{"formula": "ordered Mg0.5Hg0.5SnAs1.5P0.5", "sg": "P1", "xc": "HSE06", "ΔE_mix vs. I-4 MgHgSn2As4 and I-4 MgHgSn2P4 [meV per atom]": 2.075}
{"formula": "InSe3", "sg": "P1", "xc": "optB86b-vdW", "remark": "doubtful", "hole effective mass (harmonic mean over directions) [m_e]": 0.884}